reaction AlH(EtCp)* → Al(EtCp)* + H* on Al-terminated Ni2Al3(10-11) | r2SCAN+rVV10//rev-vdW-DF2 (remark: the same calculation in rev-vdW-DF2 missed its lab check) | forward activation barrier from the adsorbed reactant 0.16 eV
the reaction Ir(EtCp)(chd)* → Ir(cyclo[C(CHCH3)CHCHCHCH])(chd)* + H* on Ir(211) precovered with 7.7 NH per nm², 1.82 nm² cell, chd: 1,3-cyclohexadiene | RPBE//rev-vdW-DF2 (remark: an adsorbate's ring lies on the surface, and has nearly left its metal; the reactant is unbound in this method, so this means little) | forward activation barrier from the adsorbed reactant 1.19 eV
the reaction CO2* → CO* + O* on Mo(321) precovered with 9.0 CO per nm², 1.11 nm² cell | rev-vdW-DF2 (remark: this method missed its lab check on clean surfaces' barriers; the layer rearranges into a higher form than its reference, and a lower one may exist; the layer has a lower arrangement that the search missed; the barrier may be far too high, as the path may not begin at the reactant's lowest pose; the search may have missed a lower arrangement of the layer) | forward activation barrier from the adsorbed reactant 0.69 eV
the reaction Ru(EtCp)2* → Ru(cyclo[C(CHCH3)CHCHCHCH])(EtCp)* + H* on Al-terminated RuAl(100) precovered with 1.2 (EtCp) per nm², 1.61 nm² cell | rev-vdW-DF2 (remark: this method missed its lab check on clean surfaces' barriers; the layer rearranges into a higher form than its reference, and a lower one may exist; the search may have missed a lower arrangement of the layer) | forward activation barrier from the adsorbed reactant 1.51 eV | transition-state energy relative to the gas-phase reactant 0.65 eV | ΔΔE_TS (covered − clean, each vs. gas phase) 0.21 eV
dissociative step Si2H6* → 2 SiH3* on the Si-terminated NbSi2(10-12) slab precovered to 13.7 Si nm⁻², 1.53 nm² surface supercell | r2SCAN+rVV10//rev-vdW-DF2 (remark: the same calculation in rev-vdW-DF2 missed its lab check on clean surfaces' barriers; the layer has a lower arrangement that the search missed) | forward activation barrier from the adsorbed reactant 0.92 eV | reverse Ea relative to isolated adsorbed products 2.14 eV | transition-state energy relative to the gas-phase reactant 0.49 eV
reaction Cu(acac)2* → Cu(acac)* + acac* on Al-terminated θ-CuAl2(001) precovered with 2.7 C2H5 per nm², 1.83 nm² cell, acac: acetylacetonate | r2SCAN+rVV10//rev-vdW-DF2 (remark: the same calculation in rev-vdW-DF2 missed its lab check on clean surfaces' barriers; the surface itself rearranges; it may split as it lands; the saddle has no imaginary mode on a rigid slab; an earlier saddle may be higher) | forward activation barrier from the adsorbed reactant 0.59 eV
reaction Ru(Me-amd)2(CO)2* → Ru(CH3NC(CH3)NCH2)(Me-amd)(CO)2* + H* on Ru(0001) precovered with 5.0 H per nm², 1.59 nm² cell, Me-amd: N,N'-dimethylacetamidinate | optB88-vdW//rev-vdW-DF2 (remark: the same calculation in rev-vdW-DF2 missed its lab check on clean surfaces' barriers; the search may have missed a lower arrangement of the layer) | forward activation barrier from the adsorbed reactant 0.52 eV | transition-state energy relative to the gas-phase reactant -3.91 eV
reaction Al(CH3)2Cl* → Al(CH3)2* + Cl* on Al-terminated γ-TiAl(110) precovered with 6.6 I per nm², 1.37 nm² surface supercell | r2SCAN+rVV10//rev-vdW-DF2 (remark: the same calculation in rev-vdW-DF2 missed its lab check on clean surfaces' barriers; the surface itself rearranges; the layer rearranges into a higher form than its reference, and a lower one may exist; an adsorbed state may be short-lived; may include a further rebuilding of the surface; the slab's lower magnetic state isn't used) | forward activation barrier from the adsorbed reactant 0.77 eV
the reaction SiH3N(CH3)2* → SiH2N(CH3)2* + H* on Ni/Si-terminated NiSi(010) (axes b < a < c) | RPBE//rev-vdW-DF2 | forward activation barrier from the adsorbed reactant 0.08 eV | transition-state energy relative to the gas-phase reactant -0.33 eV
Si2H6* dissociation to SiH3SiH2* + H* on the (111) face of Si-terminated CoSi2 carrying 0.7 diisopropyl-diazabutadiene per nm², 1.49 nm² cell, iPr-dad: 1,4-diisopropyl-1,4-diazabutadiene | optB88-vdW//rev-vdW-DF2 (remark: the same calculation in rev-vdW-DF2 missed its lab check on clean surfaces' barriers) | forward activation barrier from the adsorbed reactant 0.59 eV | reverse Ea relative to isolated adsorbed products 1.45 eV | transition-state energy relative to the gas-phase reactant 0.01 eV
elementary step SiHF2* → SiHF* + F* on the Si-terminated ZrSi2(021) surface, axes c < a < b | RPBE//rev-vdW-DF2 | forward activation barrier from the adsorbed reactant 1.14 eV
reaction Al(CH3CH(CH2)CH3)I2* → AlI2* + CH3CH(CH2)CH3* on Al/Cu-terminated η2-CuAl(001) (axes b < c < a) | RPBE//rev-vdW-DF2 | forward activation barrier from the adsorbed reactant 0.62 eV | transition-state energy relative to the gas-phase reactant -0.53 eV
Al(N(CH3)2)3* → Al(N(CH3)2)2* + N(CH3)2* on Al/Ni-terminated NiAl(110) with 3.7 PF3 nm⁻² preadsorbed, 1.64 nm² surface supercell | r2SCAN+rVV10//rev-vdW-DF2 (remark: the same calculation in rev-vdW-DF2 missed its lab check on clean surfaces' barriers; the layer rearranges into a higher form than its reference, and a lower one may exist) | forward activation barrier from the adsorbed reactant 0.92 eV
the reaction SiH3CH3* → CH3* + SiH3* on Si-terminated tetragonal MoSi2(112) precovered with 4.0 N(CH3)2 per nm², 1.24 nm² cell | RPBE//rev-vdW-DF2 (remark: the barrier may be too low, as DFT didn't follow the whole path; the reactant is unbound in this method, so this means little) | forward activation barrier from the adsorbed reactant 2.24 eV
reaction H2* → 2 H* on Si-terminated MnP-type RhSi(011) (axes b < a < c) precovered with 12.6 Si per nm², 1.58 nm² surface supercell | optB88-vdW//rev-vdW-DF2 (remark: the same calculation in rev-vdW-DF2 missed its lab check on clean surfaces' barriers; the search may have missed a lower arrangement of the layer) | forward activation barrier from the adsorbed reactant 0.69 eV | reverse Ea relative to isolated adsorbed products 1.31 eV | transition-state energy relative to the gas-phase reactant 0.60 eV | ΔΔE_TS (covered − clean, each vs. gas phase) 0.35 eV
decomposition of chemisorbed or physisorbed Hf(NH3)Cl3 to surface-bound Hf(NH3)Cl2 and Cl on Hf/N-terminated HfN(100) | RPBE//rev-vdW-DF2 | forward activation barrier from the adsorbed reactant 0.37 eV
SiH3N(CH3)2* → SiH2N(CH3)2* + H* on Si-terminated IrSi(011) (b < a < c) with 7.6 Si nm⁻² preadsorbed, 1.57 nm² surface supercell | rev-vdW-DF2 (remark: this method missed its lab check on clean surfaces' barriers) | forward activation barrier from the adsorbed reactant 0.27 eV | transition-state energy relative to the gas-phase reactant -0.71 eV
reaction Ni(CH2CHCH2)(Cp)* → Ni(CH2CHCH2)* + (Cp)* on Si-terminated NiSi2(111) precovered with 15.6 Ni per nm², 1.15 nm² surface supercell | RPBE//rev-vdW-DF2 (remark: close to its periodic image, so may depend on the cell's size; the top lies below the separated reactants or products) | forward activation barrier from the adsorbed reactant -0.04 eV | transition-state energy relative to the gas-phase reactant -0.38 eV
CH3C(C)NCCHN* dissociation to CH3C(C)NC* and HCN* on Al–Co-terminated CoAl(110) with an adlayer of 14.3 Al atoms nm⁻², 0.91 nm² surface supercell | r2SCAN+rVV10//rev-vdW-DF2 (remark: the same calculation in rev-vdW-DF2 missed its lab check on clean surfaces' barriers; an adsorbed state may be short-lived; the barrier may be too high, as the path starts above the reactants' lowest state; the surface itself rearranges; the barrier may be too low, as DFT didn't follow the whole path; the slab's lower magnetic state isn't used) | forward activation barrier from the adsorbed reactant 1.72 eV
splitting of adsorbed Ta(CH3O)(NH3) into adsorbed Ta(CH3O)(NH2) and one hydrogen adatom on the nitrogen-terminated (10-11) plane of epsilon-phase TaN | optB88-vdW//rev-vdW-DF2 (remark: the same calculation in rev-vdW-DF2 missed its lab check) | forward activation barrier from the adsorbed reactant 0.54 eV
CH3F* → CH3* + F* on the Al-terminated D0₂₃ ZrAl3(110) surface | optB88-vdW//rev-vdW-DF2 (remark: the same calculation in rev-vdW-DF2 missed its lab check) | forward activation barrier from the adsorbed reactant 0.42 eV | transition-state energy relative to the gas-phase reactant 0.09 eV
surface reaction CHCHC_ads → C2H2_ads + C_ads over Rh(100) | r2SCAN+rVV10//rev-vdW-DF2 (remark: the same calculation in rev-vdW-DF2 missed its lab check) | forward activation barrier from the adsorbed reactant 0.26 eV
decomposition of ScBr3* to ScBr2* + Br* over Al/Sc-terminated Al3Sc(111) in the presence of coadsorbed C2H5 (5.2 nm⁻²), 1.16 nm² surface supercell | rev-vdW-DF2 (remark: this method missed its lab check on clean surfaces' barriers; the layer rearranges into a higher form than its reference, and a lower one may exist; getting through the layer probably has a higher barrier) | forward activation barrier from the adsorbed reactant 0.87 eV | transition-state energy relative to the gas-phase reactant -0.48 eV
reaction H2* → 2 H* on Si-terminated TaSi2(10-12) precovered with 15.7 H per nm², 1.53 nm² surface supercell | optB88-vdW//rev-vdW-DF2 (remark: the same calculation in rev-vdW-DF2 missed its lab check on clean surfaces' barriers; the surface itself rearranges; the layer rearranges into a lower form than its reference; the layer has a lower arrangement that the search missed; counts from the reactant's rearranged layer; the search may have missed a lower arrangement of the layer; DFT didn't follow the whole path) | forward activation barrier from the adsorbed reactant 1.07 eV
the reaction W(CH2)(CH3)5* → W(CH3)5* + CH2* on W(110) | RPBE//rev-vdW-DF2 | forward activation barrier from the adsorbed reactant 0.10 eV
decomposition of chemisorbed or physisorbed COOH to surface-bound CO2 and H on Si/Ti-terminated Ti5Si3(0001) | RPBE//rev-vdW-DF2 (remark: the program warned about an electronic state) | forward activation barrier from the adsorbed reactant 0.56 eV
Al(CH3)3* → Al(CH3)2* + CH3* on Pt(111) | optB88-vdW//rev-vdW-DF2 (remark: the same calculation in rev-vdW-DF2 missed its lab check; a bond is so stretched that an adsorbate may be little more than its pieces; a reactant or product has no intact minimum; further bonds break past the saddle) | forward activation barrier from the adsorbed reactant 0.04 eV